DFT results

Formula & Space group & System & Method & Remark & Heat of formation [eV per atom] \\
\hline
TiFe3O6 & R3 & - & vdW-DF-cx & doubtful: it includes the strain energy of another functional's geometry & -1.9 \\
ZrCoGeSi & Pm & - & PW91 & doubtful: it includes the strain energy of another functional's geometry & -0.4 \\
Ba3ZrTi2S9 & P4mm & - & rSCAN & doubtful: it includes the strain energy of another functional's geometry & -1.9 \\
Pb2HgSe3 & P-3m1 & - & SCAN & doubtful: it includes the strain energy of another functional's geometry & -0.2 \\
PbSi3C2Ge2 & P3m1 & - & rVV10 & - & 0.2 \\
LuFeCrO4 & R3m & - & GGA-PBE & - & -2.2 \\
ZrSiC2 & P3m1 & - & MACE-MPA-0 (machine-learned potential) & - & 0.0 \\
K2PbCuI6 & Fm-3m & - & r²SCAN & - & -1.0 \\
LuAlO3 & I4/mcm & - & r²SCAN & doubtful: it includes the strain energy of another functional's geometry & -3.6 \\
SrPbZrTiO6 & I-4 & - & GGA-PBEsol & doubtful: it includes the strain energy of another functional's geometry & -3.1 \\
ordered Mg0.25Cd0.5Zn0.25Te & Cm & - & MACE-MPA-0+D3(BJ) (machine-learned potential) & - & -0.5 \\
Nb2TiVO8 & C2/m & - & WC & doubtful: it includes the strain energy of another functional's geometry & -2.7 \\
ZnSnPAs & I212121 & - & PBE+D3(BJ) & doubtful: it includes the strain energy of another functional's geometry & -0.2 \\
ordered Sn0.1Si0.4Ge0.5 & Cm & - & SevenNet-l3i5 (machine-learned potential) & - & 0.0 \\
ordered WSe1.5Te0.5 & P-6m2 & P3m1 atomic arrangement with 15% mixed pairs & PBE+D3(BJ) & - & -0.4 \\
Mg5Zn2O7 & C2/m & - & GGA-PBEsol & - & -2.4 \\